Calculated properties

At the LAK level, orthorhombic Pd2YLaMg2Si4 in C222 (remark: doubtful: it includes the strain energy of another functional's geometry) shows a mixing energy relative to MgLaPdSi2 and MgYPdSi2 in the I-4m2 structure of 10.61 meV/atom.